Computed values

formula	case	theory	remark	activation barrier (from the adsorbed state) [eV]	transition-state energy (relative to the separated reactants) [eV]	reverse barrier [eV]
α-cristobalite SiO2(101) with 4.9 single silanols per nm²	etch step (*O)2SiF2 + MeOH(g) → (*O)SiF2(OCH3) + *OH (MeOH breaking the Si-O back bond; once the site has reacted with 1 HF), 1.63 nm² cell	HSE06-D3(BJ)//r2SCAN+rVV10 with a ωB97M-V cluster correction	r2SCAN+rVV10 missed its lab check on barriers; a higher saddle may lie on the way	1.35	0.56	0.65